Computed values

1. borophosphosilicate glass (Si28B6P4O75, B:P:Si = 3:2:14), reaction B-O + HCl → B-Cl + H-O of one molecule with one B-O bond, at a representative 1.36 Å B–O bond, attacked B coordinated by 3 O, leaving O by 1 B and 1 Si, B–O–Si angle 137°: transition-state theory on r2SCAN+rVV10 (remark: not checked against measurements; the glass is a bond-switching model; the attacked bond doesn't fully break; no tunnelling or back reaction) log₁₀ A (pre-exponential factor A in s⁻¹, with zero-point correction, 900 °C) 13.1
2. organosilicate glass (SiCOH) with CH3/Si = 2/3 (Si27C18O45H54 model), reaction Si-O + HF → Si-F + H-O of one molecule with one Si-O bond, scissile bond 1.64 Å, one site picked for low product energy, Si reaction center bound to 3 O and 1 C, departing O bound to 2 Si at 134° from the scissile bond: transition-state theory on r2SCAN+rVV10 (remark: not checked against measurements; the glass is a bond-switching model; no tunnelling or back reaction) log₁₀ A (pre-exponential factor A in s⁻¹, with zero-point correction, 25 °C) 13.1, log10 of the reaction rate constant k in s⁻¹ at 400 °C, starting from the molecular precursor state beside the bond 3.7, log₁₀ k_eff (effective rate per bond in s⁻¹, equilibrium with 1 bar gas, 400 °C) -0.2, log₁₀ A (pre-exponential factor A in s⁻¹, with zero-point correction, 400 °C) 12.4, log10 of the reaction rate constant k in s⁻¹ at 900 °C, starting from the molecular precursor state beside the bond 7.2, log₁₀ k_eff (effective rate per bond in s⁻¹, equilibrium with 1 bar gas, 900 °C) 2.3
3. a-SiCN:H (39 at.% H, Si36N22C28H54), reaction Si-CH3 + H2 → Si-H + CH4 of one molecule with one Si-CH3 bond, single site chosen for a low-energy transition state: bond length 1.86 Å, Si under attack with 3 N and 1 C neighbors, departing C with 3 H and 1 Si neighbors and angles to the bond of 109°, 112° and 113°: transition-state theory on r2SCAN+rVV10 (remark: not checked against measurements; the glass is a bond-switching model; other bonds change too; no tunnelling or back reaction) log₁₀ A (pre-exponential factor A in s⁻¹, with zero-point correction, 25 °C) 8.4, log10 of the reaction rate constant k in s⁻¹ at 400 °C, starting from the molecular precursor state beside the bond -11.3, log₁₀ k_eff (effective rate per bond in s⁻¹, equilibrium with 1 bar gas, 400 °C) -13.0, log₁₀ A (pre-exponential factor A in s⁻¹, with zero-point correction, 400 °C) 8.6, log10 of the reaction rate constant k in s⁻¹ at 900 °C, starting from the molecular precursor state beside the bond -3.0, log₁₀ k_eff (effective rate per bond in s⁻¹, equilibrium with 1 bar gas, 900 °C) -4.6
4. amorphous SiOCN with 11% H (modelled as Si40O40N18C10H14), reaction Si-N + HF → Si-F + H-N of one molecule with one Si-N bond, at one 1.72 Å bond picked as typical, with the attacked Si bonded to 2 O and 2 N, and the leaving N to 3 Si at angles of 122° and 127° to the bond: transition-state theory on r2SCAN+rVV10 (remark: not checked against measurements; the glass is a bond-switching model; the attacked bond doesn't fully break; no tunnelling or back reaction) log₁₀ A (pre-exponential factor A in s⁻¹, with zero-point correction, 25 °C) 13.6, log10 of the reaction rate constant k in s⁻¹ at 400 °C, starting from the molecular precursor state beside the bond 2.7, log₁₀ k_eff (effective rate per bond in s⁻¹, equilibrium with 1 bar gas, 400 °C) -1.1, log₁₀ A (pre-exponential factor A in s⁻¹, with zero-point correction, 400 °C) 12.9, log10 of the reaction rate constant k in s⁻¹ at 900 °C, starting from the molecular precursor state beside the bond 6.8, log₁₀ k_eff (effective rate per bond in s⁻¹, equilibrium with 1 bar gas, 900 °C) 1.8